Bi2CsF7 [Cmm2, no. 35] was studied in a fit to the RPA's screening (on r²SCAN's bands), where its inverse range of the screening equals 1.26 Å⁻¹.
AgRbTe [Pnma, no. 62] was studied in a fit to the RPA's screening (on r²SCAN's bands), where its inverse range of the screening equals 1.22 Å⁻¹.
Within a fit to the RPA's screening (on r²SCAN's bands), AgCdITe [R3m, no. 160] is found to have an inverse range of the screening of 1.15 Å⁻¹.
Ba3Cl3Sb [Pm-3m, no. 221] was studied in a fit to the RPA's screening (on r²SCAN's bands), where its inverse range of the screening equals 1.09 Å⁻¹.
As4B2O21Si6 [P3, no. 143] was studied in a fit to the RPA's screening (on r²SCAN's bands), where its inverse range of the screening equals 1.34 Å⁻¹.
Within a fit to the RPA's screening (on r²SCAN's bands), Cs2SSeTe [Cc, no. 9] is found to have an inverse range of the screening of 1.14 Å⁻¹.
Within a fit to the RPA's screening (on r²SCAN's bands), Cl2IIn3 [C2/m, no. 12] is found to have an inverse range of the screening of 1.15 Å⁻¹.
Li2MgO2 [P-3m1, no. 164] was studied in a fit to the RPA's screening (on r²SCAN's bands), where its inverse range of the screening equals 1.41 Å⁻¹.
I2Pb [Pn-3m, no. 224] was studied in a fit to the RPA's screening (on r²SCAN's bands), where its inverse range of the screening equals 0.95 Å⁻¹.
Within a fit to the RPA's screening (on r²SCAN's bands), AsCdK [P4/nmm, no. 129] is found to have an inverse range of the screening of 1.16 Å⁻¹.
BHO4Zn2 [P2_1, no. 4] was studied in a fit to the RPA's screening (on r²SCAN's bands), where its inverse range of the screening equals 1.38 Å⁻¹.
CsF3Pb [R3c, no. 161] was studied in a fit to the RPA's screening (on r²SCAN's bands), where its inverse range of the screening equals 1.25 Å⁻¹.